Simulation summary

| compound | space group | case | theory | remark | result |
|---|---|---|---|---|---|
| baddeleyite (zirconium(IV) oxide) | - | pair made of nitrogen on the oxygen site and fluorine on the oxygen site, charge -1, spin 1/2, on the O site with 4 Zr at a mean 2.21 Å and the O site with 3 Zr at a mean 2.09 Å, about C1 symmetry, nucleus: Zr with 7 O at 2.05 to 2.30 Å, 3.3 Å from the atom with the most spin | r²SCAN on HSE06 geometries | - | integrated spin magnetization in the atom's Voronoi volume 0.066 electrons |
| diamond cubic Si | Fd-3m | Zn on Si's site next to interstitial Co, charge 0, spin 1/2, about Cs symmetry, nucleus: Si with 4 Si at 2.36 to 2.39 Å and 1 Co at 2.84 Å, 2.84 Å from the atom with the most spin | PBEsol on HSE06 geometries | the ground state is unsure; may be spin-contaminated | integrated spin magnetization in the atom's Voronoi volume 0.002 electrons |
| gas-phase reaction ZnMe(O2CH) → ZnMe + O2CH | - | - | CCSD(T)//PBE0-D3(BJ) | not checked against measurements; a large T1 diagnostic; the program warned about an electronic state | bond dissociation enthalpy, ΔH_298 471.0 kJ/mol |
| the aqueous cleavage of the Si-O bond of Si(OH)F2-OSiH3 (a cluster model of SiO2) by acid hydrolysis with H3O⁺ | - | 2 further explicit waters, etchant at 1 mol/L, associative path | ωB97M-V/C-PCM//B3LYP-D4 | this method missed its lab check; probably too high, as the hydronium must stay beside the bond | Δ‡G at 25 °C (greatest increase from the reactants or any preceding local minimum) 85.3 kJ/mol; base-10 logarithm of the per-bond Eyring rate in s⁻¹ at 25 °C and an etchant concentration of 1 mol L⁻¹ -2.2 |
| α-cristobalite SiO2(101) with 4.9 single silanols per nm² | - | reaction O-SiF3* + H2O → O-SiF2(OH)* + HF (co-reactant's ligand exchange; following O-H* + SiF4 → O-SiF3* + HF; the grafted Si is bonded to one O of the surface), 1.63 nm² cell | transition-state theory on r²SCAN+rVV10 | this method missed its lab check on barriers; a higher saddle may lie on the way; the products lie above the transition state | log10 of the barrier-crossing rate in s⁻¹ per vacant site from the gas phase at 100 °C and 1 Torr 1.1; log10 of the barrier-crossing rate in s⁻¹ per vacant site from the gas phase at 200 °C and 1 Torr 0.9; log10 of the barrier-crossing rate in s⁻¹ per vacant site from the gas phase at 300 °C and 1 Torr 0.8; log10 of the barrier-crossing rate in s⁻¹ per vacant site from the gas phase at 400 °C and 1 Torr 0.7; log10 of the rate constant (s⁻¹) for reaction from the adsorbed state at 100 °C 2.9; log10 of the rate constant (s⁻¹) for reaction from the adsorbed state at 200 °C 4.6 |
| a single Bi adatom on Ru(0001), with a full layer of H in fcc hollows | - | - | RPBE | the same calculation in r2SCAN+rVV10 missed its lab check on barriers | hopping diffusion barrier E$_{hop}$ along the lowest-barrier direction 0.987 eV |
| Mg:Hf$_{0.5}$Zr$_{0.5}$O$_{2}$ in the antipolar Pbca phase, 6.25 cation% Mg, with compensating V_O on 3.12% of O sites | - | epitaxial constraint: polar phase (111), biaxial strain -2%, orientation of lowest energy for this phase, 1 SQS, Hf$_{15}$Zr$_{15}$Mg$_{2}$O$_{62}$ | DFT-PBEsol | not checked against measurements | shortest edge length of the pseudo-cubic unit cell 4.969 Å; intermediate pseudocubic lattice parameter 5.049 Å; longest edge of the pseudocubic cell 5.174 Å |
| rhombohedral lanthanum aluminium oxide | - | pair made of a vacant aluminum site and nitrogen on the oxygen site, ground-state structure at each charge state q | DFT-HSE06 | rough, as the host's stress is far from linear; the pair may not be bound; the supercell may bias an open shell's anisotropy; not checked against measurements | biaxial strain coefficient of the formation energy ((001) plane, tensile strain positive) in charge state -3, Fermi energy at the valence-band maximum -240 meV/%; dE_f/dε for uniaxial stress ∥ [100] (ε > 0 in tension, q = -3, E$_{F}$ = E$_{VBM}$, min. over orientations) -64 meV/%; formation energy change per unit tensile strain under [100] uniaxial stress, highest value over orientations, q = -3, E$_{F}$ at the valence band maximum -35 meV/% |
| Co impurity at the coincidence-matched Mo(110)/bilayer-graphene heterointerface | - | one solute in every 1.12 nm², 16:22 surface cells coincident, 6.2° twist, graphene lattice strained by -0.1% and -2.6% | RPBE+D4 | the same calculation in r2SCAN missed its lab check; an idealized interface, with no sites tried inside the graphene; its dispersion energy is unsure; its electronic state is unsure | change in ideal cleavage energy per impurity atom with the impurity staying on graphene (Rice–Wang, negative if weakening) 4.38 eV |
| the gas-phase dissociative electron attachment e⁻ + SiPhCl3 → SiCl3⁻ + Ph | - | - | CCSD(T)//ωB97X-D3(BJ) | not checked against measurements | 0 K thermochemical limit for the reaction 1.54 eV |
| Ru(CH$_{3}$C(O)CHC(CH$_{2}$)O)* → Ru* + CH$_{3}$C(O)CHC(CH$_{2}$)O* on RuAl(110) (mixed Al/Ru termination) | - | - | harmonic transition-state theory on optB88-vdW//rev-vdW-DF2 | the same calculation in rev-vdW-DF2 missed its lab check on barriers; the saddle has no imaginary mode on a rigid slab | log10 of the forward rate constant in s⁻¹ at 200 °C 6.5; log10 of the forward rate constant in s⁻¹ at 300 °C 7.7; log10 of the forward rate constant in s⁻¹ at 400 °C 8.5; log10 of the reverse rate constant in s⁻¹ at 300 °C, per site at unit coverages 9.5 |
| quartz-type germanium(IV) oxide | - | pair made of yttrium on the germanium site and silicon on the germanium site, charge -1, C1 symmetry, local vibrational mode: the 2nd highest of 7, in a phonon gap | DFT-r2SCAN | its lab check passed, but had no case like this; the structure may be metastable in r2SCAN | harmonic vibrational frequency shift on substituting ³⁰Si for the defect's ²⁸Si -6.3 cm-1 |
| Al(C$_{2}$H$_{5}$)F(a) → AlF(a) + C$_{2}$H$_{5}$(a) at the Al-terminated Ni$_{2}$Al$_{3}$(10$\bar{1}$1) surface | - | - | rev-vdW-DF2 | this method missed its lab check; the barrier may be too low, as DFT didn't follow the whole path | activation energy from the adsorbed reactant 0.39 eV |
| bare bixbyite Y2O3(111) | - | etch step *Y + *OH + HBr(g) → *Y-Br + H2O(g) (HBr turning OH into H2O; once the site has reacted with 1 HBr), 1.94 nm² cell | RPBE//r²SCAN+rVV10 | not checked against measurements | activation energy from the adsorbed state 0.63 eV; relative TS energy (separated reactants = 0) 0.62 eV; backward activation energy E$_{a}$,b (adsorbed products as reference) 0.98 eV; overall reaction barrier, taken as the greatest climb from any state to a later one on the energy profile including desorption 0.63 eV |
| hexafluoroacetylacetone (enol) adsorbed on a free monolayer of WS2 | - | molecularly adsorbed at 0.72 per nm² | HSE06-D3//r²SCAN+rVV10 | not checked against measurements | adsorbate binding energy E$_{b}$ (more negative = stronger binding) -0.67 eV |
| amorphous In-Ga oxide (In:Ga = 1:2) | - | Ga atom (with a share of the trapped electrons; neighbours O at 1.89, 1.93 and 1.96 Å; nearest metal Ga at 2.63 Å; 1.49 Å from the defect) at an O vacancy (charge 0; the missing O was bonded to 3 Ga; nearest metals Ga at 1.5 Å, Ga at 1.5 Å, Ga at 2.4 Å, Ga at 3.0 Å and Ga at 3.0 Å) | HSE06 on r²SCAN geometries | such values missed their lab check; a learned potential made the glass | NQCC C_Q for Ga-71 11.0 MHz; quadrupolar asymmetry parameter η$_{Q}$ 0.08 |
| interfacial Sn in the Ru(0001)/N-TiN(111) coincidence interface (N-terminated TiN) | - | 1.01 nm² of interface per solute atom, surface cell ratio 16:13, relative rotation 13.9°, residual TiN strain 0.3% / 0.3% | DFT-r2SCAN | not checked against measurements; an idealized interface, with no sites tried inside the TiN | segregation energy at the preferred site with respect to the substitutional position in bulk Ru (negative = exothermic) -0.29 eV |
| sellaite (magnesium difluoride) | - | chromium at an interstitial site | DFT-r2SCAN | this charge state isn't settled | minimum Cr–F interatomic distance in charge state +3 1.88 Å; minimum Cr–F interatomic distance in charge state 0 1.91 Å; minimum Cr–F interatomic distance in charge state -1 2.13 Å |
| zirconium(IV) carbide | Fm$\bar{3}$m | palladium diffusion via vacancies, substitutional on the C site, paired with V_C | optB86b-vdW on r²SCAN geometries | not checked against measurements; activation energies built on it missed their lab check | migration barrier in all three dimensions 3.18 eV; E$_{saddle}$,max (solute hops) − E$_{min}$ (solute–vacancy pair) 1.70 eV |
| centrosymmetric orthorhombic (Pbcn) Hf$_{0.5}$Zr$_{0.5}$O$_{2}$ with Ba dopants on 6.25% and Nb dopants on 12.5% of the metal sites | - | fully relaxed Hf$_{13}$Zr$_{13}$Nb$_{4}$Ba$_{2}$O$_{64}$ supercell, one special quasi-random structure | DFT-PBEsol | not checked against measurements | shortest edge length of the pseudo-cubic unit cell 4.963 Å; intermediate pseudocubic lattice parameter 5.223 Å; longest edge of the pseudocubic cell 5.659 Å |
| α-Al2O3 | R-3c | interstitial Mo, charge +1, spin 1/2, about Ci symmetry, nucleus: Al with 6 O at 1.84 to 1.98 Å, 3.69 Å from the atom with the most spin, mean of 2 alike | DD-PBE0 on HSE06 geometries | - | integrated spin magnetization in the atom's Voronoi volume 0.001 electrons |
| the gas-phase ligand exchange GeH4 + AlI3 → GeH3I + AlHI2 | - | - | ωB97X-D3(BJ) | - | length of the reacting Ge–H bond in the first reactant 1.53 Å; Mayer bond order (MBO) of the reactive Ge–H bond in the first reactant 0.96; Hirshfeld charge q_Ge in reactant 1 0.24 e; d(Al–I) of the reacting bond in the second reactant 2.43 Å; second-reactant Mayer bond order for the Al–I bond that undergoes reaction 1.29; Hirshfeld partial charge on the Al atom of the second reactant 0.35 e |
| water attack on cluster-modeled In$_{2}$O$_{3}$ (InF$_{2}$(H$_{2}$O)-OIn(OH)$_{2}$(H$_{2}$O)) with In-O bond rupture in aqueous solution | - | hydrolysis in pure water, 3 additional explicit water molecules | ωB97M-V/SMD//B3LYP-D4 | this method missed its lab check; includes the metal's uptake of water; the metal may hold too few waters; forms with a further bridge, which can be much lower, were left out | reactant complex (RC) electronic energy relative to infinitely separated reactants -138.3 kJ/mol; electronic barrier to In–O bond scission measured from the separated reactants -96.7 kJ/mol; ΔE$_{elec}$ of the product complex vs. separated reactants -97.9 kJ/mol |
| zero-bias junction of w-ZnO(0001) with Hf-terminated HfN(111) on both sides | - | B1-phase HfN strained in plane to the film's lattice parameters, 8 cation layers in the film, monodomain | LDA on r²SCAN+rVV10 geometries | not checked against measurements; an interface reacted; sensitive to the k-mesh; a band edge is near the Fermi level in r2SCAN+rVV10, so carriers may spill into the film | through-thickness electric field in the film (positive along P, negative against it) -0.8 MV/cm |
| beta-trisilicon tetranitride | P6$_{3}$/m | pair made of titanium on the silicon site and magnesium on the silicon site, charge -1, spin 1/2, about C1 symmetry, nucleus: N with 2 Si at 1.74 Å and 1 Mg at 2.02 Å, with the most spin | r²SCAN on HSE06 geometries | in a test radical the isotropic part was over 25% off the all-electron value | ¹⁴N isotropic hyperfine coupling constant 42.6 MHz; ¹⁴N anisotropic hyperfine constant b (A∥ = a + 2b) 33.9 MHz |
| In-Zn-O in the amorphous phase (In:Zn at. ratio 1:5) | - | Zn atom (neighbours O at 1.92, 1.96 and 1.97 Å; nearest metal Zn at 2.91 Å; 4.09 Å from the defect) at an O vacancy holding one H (charge 0; as H on metal; the missing O was bonded to 1 In and 3 Zn; nearest metals Zn at 1.9 Å, Zn at 2.2 Å, Zn at 2.2 Å, In at 2.7 Å and Zn at 3.1 Å) | HSE06 on r²SCAN geometries | a learned potential made the glass; it may ionize in a larger cell; this form is never the stable one in HSE06 | s contribution to the local spin moment in the PAW sphere 0.036 electrons; p component of the local spin magnetization in the PAW sphere 0.037 electrons; n$_{d}$↑ − n$_{d}$↓ in the atom's PAW sphere 0.007 electrons |
| amorphous InGaZnO4 (cooled at 270 K/ps) | - | O atom (of a hydroxyl; neighbours In at 2.10 Å (which has 5 O), Zn at 2.14 Å (4 O), Zn at 2.23 Å (4 O); H at 0.975 Å; 0.97 Å from the defect) at interstitial H (charge +1; as a hydroxyl; nearest metals Zn at 2.3 Å, Zn at 2.6 Å, In at 2.7 Å, Ga at 2.7 Å and Zn at 2.7 Å) | HSE06 ΔSCF on r²SCAN geometries | a learned potential made the glass; without the cell's charged background, about 0.2 eV higher per unit of positive charge | O 1s XPS binding energy shift vs. the mean over O atoms in the defect-free film 1.54 eV |
| SiH$_{3}$(ads) on Mo(110) with an initial acetylacetonate coverage of 2.3 per nm² | - | 1.75 nm² cell, acac: acetylacetonate | r²SCAN+rVV10//rev-vdW-DF2 | the same calculation in rev-vdW-DF2 missed its lab check on clean surfaces; the layer has a lower arrangement that the search missed; the clean surface's cell may differ in width | change in adsorption energy relative to the clean surface (positive = weaker binding) 0.14 eV |
| wurtzite GaN | P63mc | Fe on Ga's site next to P on N's site, charge 0, spin 5/2, about C3v symmetry, nucleus: Ga with 4 N at 1.96 to 1.97 Å, 5.54 Å from the atom with the most spin | DFT-HSE06 | the isotropic part lacks core polarization | ⁶⁹Ga isotropic hyperfine coupling -2.55 MHz; ⁶⁹Ga anisotropic hyperfine parameter b (A∥ = a + 2b) 0.14 MHz |
| gaseous ReO2H | - | name: hydridodioxorhenium | binary-encounter-Bethe (BEB) theory on G0W0 levels//ωB97X-D3(BJ) | not checked against measurements; a ground state's spin is unsure | electron-impact total ionization cross section (TICS) at 12 eV 0.125 Å²; electron-impact total ionization cross section (TICS) at 15 eV 0.842 Å²; electron-impact total ionization cross section (TICS) at 20 eV 2.72 Å²; electron-impact total ionization cross section (TICS) at 30 eV 5.27 Å²; electron-impact total ionization cross section (TICS) at 50 eV 7.51 Å²; electron-impact total ionization cross section (TICS) at 70 eV 8.18 Å² |
| CH$_{3}$N(CH$_{3}$)CH$_{2}$CHNCH* on Al-terminated NiAl(100) | - | - | rev-vdW-DF2 | - | nearest-neighbour C_ads–Al_surf distance 2.01 Å; nearest-neighbour N_ads–Al_surf distance 1.92 Å; longest C–N bond in the adsorbed species 1.51 Å; d_C–C of the adsorbed species 1.52 Å |
| MgZn$_{3}$Se$_{4}$ | P$\bar{4}$3m | scandium on the magnesium site, ordered alloy, elemental reference states for all atomic chemical potentials | DFT-HSE06 | a hybrid suits this metal reservoir poorly; not checked against measurements | defect formation energy at mid-gap -0.82 eV; q minimizing the formation energy E$_{f}$(q) at E$_{F}$ = E$_{g}$/2 above the VBM 1 e; charge-state +1 formation energy (E$_{F}$ at the VB maximum) -2.14 eV |